We ran HSE12 on CaScCu2Ga2 in P-3m1 and found that its calculated electronic band gap is 0.00 eV.

We ran r2SCAN meta-GGA on BaRh2Cu3 in P6/mmm and found that its ρ_calc is 8.867 g/cc and its c-axis lattice parameter is 4.284 angstrom.